r2SCAN+rVV10 predicts that one HCl molecule in organosilicate glass (SiCOH) with 25% of its bridges as Si-CH₂-Si (Si₃₂C₁₆O₄₈H₃₂ model) (energetically preferred site in one glass model, centered 2.78 Å from the nearest atom of the unperturbed network, closest approach H–O at 1.92 Å, guest at rest) (remark: the glass is a bond-switching model) has a harmonic wavenumber of the guest with the glass held still (highest mode) of 2640 cm-1, a harmonic wavenumber of the guest with the glass held still (2nd highest mode) of 550 cm-1, a harmonic wavenumber of the guest with the glass held still (3rd highest mode) of 370 cm-1, a harmonic wavenumber of the guest with the glass held still (4th highest mode) of 100 cm-1, a harmonic wavenumber of the guest with the glass held still (5th highest mode) of 70 cm-1 and a harmonic wavenumber of the guest with the glass held still (6th highest mode) of 40 cm-1.
r2SCAN+rVV10 predicts that one CH4 molecule in porous organosilicate glass (SiCOH) with two methyl groups to three Si (modelled as Si27C18O45H54) (at one cell's bottleneck, centred 2.66 Å from the nearest atom of the undisturbed glass, closest contact H to H 2.25 Å, at the transition state) (remark: the glass is a bond-switching model; one of the path's saddles is unconfirmed, so the barrier may be too low) has a harmonic wavenumber of the guest with the glass held still (7th highest mode) of 1320 cm-1, a harmonic wavenumber of the guest with the glass held still (8th highest mode) of 1310 cm-1, a harmonic wavenumber of the guest with the glass held still (9th highest mode) of 1310 cm-1, a harmonic wavenumber of the guest with the glass held still (10th highest mode) of 160 cm-1 and a harmonic wavenumber of the guest with the glass held still (11th highest mode) of 120 cm-1.
r2SCAN+rVV10 predicts that one CH4 molecule in low-density amorphous form of SiO₂ (energetically preferred site in one glass model, centered 3.25 Å from the nearest atom of the unperturbed network, closest approach H–O at 2.67 Å, guest at rest) (remark: the glass is a bond-switching model) has a harmonic wavenumber of the guest with the glass held still (highest mode) of 3140 cm-1, a harmonic wavenumber of the guest with the glass held still (2nd highest mode) of 3130 cm-1, a harmonic wavenumber of the guest with the glass held still (3rd highest mode) of 3110 cm-1, a harmonic wavenumber of the guest with the glass held still (4th highest mode) of 3010 cm-1, a harmonic wavenumber of the guest with the glass held still (5th highest mode) of 1550 cm-1 and a harmonic wavenumber of the guest with the glass held still (6th highest mode) of 1540 cm-1.
r2SCAN+rVV10 predicts that one He atom in organosilicate glass (SiCOH) with CH3/Si = 1/3 (Si₃₀C₁₀O₅₅H₃₀ model) (energetically preferred site in one glass model, centered 2.87 Å from the nearest atom of the unperturbed network, closest approach He–H at 2.88 Å, guest at rest) (remark: the glass is a bond-switching model) has a harmonic wavenumber of the guest with the glass held still (highest mode) of 100 cm-1 and a harmonic wavenumber of the guest with the glass held still (2nd highest mode) of 80 cm-1.
r2SCAN+rVV10 gives one Ne atom in amorphous SiOCN with 11 at.% H (Si₄₀O₄₀N₁₈C₁₀H₁₄ model) (energetically preferred site in one glass model, centered 2.57 Å from the nearest atom of the unperturbed network, closest approach Ne–H at 2.57 Å, guest at rest) (remark: the glass is a bond-switching model) a harmonic wavenumber of the guest with the glass held still (highest mode) of 60 cm-1, a harmonic wavenumber of the guest with the glass held still (2nd highest mode) of 40 cm-1 and a harmonic wavenumber of the guest with the glass held still (3rd highest mode) of 30 cm-1.
r2SCAN+rVV10 gives one CO2 molecule in hydrogenated amorphous silicon-carbon alloy (a-SiC:H) with 42 at.% H (model composition Si₄₀C₄₄H₆₀) (saddle-point configuration at one amorphous cell's bottleneck, nearest atom 1.45 Å from the bottleneck center in the gas-free matrix, minimum penetrant–matrix distance O–H 2.07 Å) (remark: the glass is a bond-switching model; for the intact gas, which may also react with the glass; the barrier is only a lower bound for its path) a harmonic wavenumber of the guest with the glass held still (highest mode) of 2390 cm-1, a harmonic wavenumber of the guest with the glass held still (2nd highest mode) of 1340 cm-1, a harmonic wavenumber of the guest with the glass held still (3rd highest mode) of 560 cm-1, a harmonic wavenumber of the guest with the glass held still (4th highest mode) of 510 cm-1, a harmonic wavenumber of the guest with the glass held still (5th highest mode) of 320 cm-1 and a harmonic wavenumber of the guest with the glass held still (6th highest mode) of 270 cm-1.